First-principles data

PBEsol + Kubo-Greenwood gives a random distribution of Ni on the Al sublattice of Al3 Ni2 (No. 164) (concentration 10% on the aluminum sublattice, 6.0 per 100 sites overall, frozen ions, orientationally averaged) (remark: not checked against measurements) an electrical resistivity in the T → 0 limit of 52.8 uOhm cm and a residual resistivity per unit defect concentration of 8.8 μΩ cm per % of sites.
LDA + Kubo-Greenwood on PBEsol geometries predicts that randomly placed Ti vacancies in TiSi (Pnma) (3.1 per 100 lattice sites, or 6% of the Ti sites, atoms at rest, averaged over directions) (remark: not checked against measurements; may be somewhat high, as the method gives the perfect crystal a resistivity too; the host has few or slow carriers, so it may be off severalfold) has an electrical resistivity in the T → 0 limit of 149 uOhm cm and a residual resistivity per unit defect concentration of 48 μΩ cm per % of sites.